Crystal; Symmetry; System; Functional; Result
Si3Ge2Sn(100) slab; I-4m2; 8.0 Å thick hydrogen-passivated film; HISS; calculated smallest direct gap 1.669 eV
Cs2PbCl2Br2; I4/mmm; -; HISS+SOC; "calculated smallest direct gap 2.652 eV; hole effective mass m_h* harmonically averaged over directions 0.362 m₀"